1. Ti5V in P-62m: r2SCAN (remark: doubtful: a missing or small moment may come from starting with too little spin, or none) density of states within about 0.4 eV of the Fermi level 1.347 states/eV per atom
2. ZrTiMn2Co2Ga2 in P-4m2, 2 + 2 superlattice: r2SCAN (remark: doubtful) density of states within about 0.4 eV of the Fermi level 0.772 states/eV per atom, spin polarisation near the Fermi level -32.08 %, largest spin moment on one atom 3.552 μB
3. inverse Heusler Mn2CoSi: r2SCAN (remark: doubtful) density of states within about 0.4 eV of the Fermi level 0.466 states/eV per atom, spin polarisation near the Fermi level 96.66 %, largest spin moment on one atom 3.023 μB
4. hcp yttrium: WC density of states within about 0.4 eV of the Fermi level 1.736 states/eV per atom
5. CrCu3 in Pm-3m: rMS-RPBEl (remark: not the ground state) density of states within about 0.4 eV of the Fermi level 0.475 states/eV per atom, spin polarisation near the Fermi level 4.23 %, largest spin moment on one atom 3.650 μB
6. TiNi2Ge2 in I4/mmm: r2SCAN density of states within about 0.4 eV of the Fermi level 0.737 states/eV per atom
7. Ba4Sr6PdPt in Pmmm, 1 + 1 superlattice: LDA (VWN) density of states within about 0.4 eV of the Fermi level 1.040 states/eV per atom
8. Ga2AlInO4 in R-3m, 2 + 2 superlattice: PBEsol density of states within about 0.4 eV of the Fermi level 0.077 states/eV per atom
9. Pt4CuAuIn2 in P4/mmm, (1,1) superlattice: TM density of states within about 0.4 eV of the Fermi level 0.280 states/eV per atom
10. ZrTaV2GeSi in P4mm, (1,1) superlattice: mBEEF density of states within about 0.4 eV of the Fermi level 0.445 states/eV per atom
11. NbMoB4 in P6/mmm, (1,1) superlattice: WC density of states within about 0.4 eV of the Fermi level 0.403 states/eV per atom
12. MoNi3Cu2Pd2 in Pmm2, (1,1) superlattice: AM05 density of states within about 0.4 eV of the Fermi level 1.075 states/eV per atom
13. FeMoCoPt in P4/nmm, (1,1) superlattice: BEEF-vdW density of states within about 0.4 eV of the Fermi level 0.928 states/eV per atom, spin polarisation near the Fermi level -28.24 %, largest spin moment on one atom 2.797 μB
14. ZrNiAuSi2 in I-4m2: r2SCAN density of states within about 0.4 eV of the Fermi level 0.360 states/eV per atom
15. AgAuCu4 in Amm2, (1,1) superlattice: PBEsol density of states within about 0.4 eV of the Fermi level 0.282 states/eV per atom
16. PtRhIn4 in P4/mmm, (1,1) superlattice: r2SCAN density of states within about 0.4 eV of the Fermi level 0.432 states/eV per atom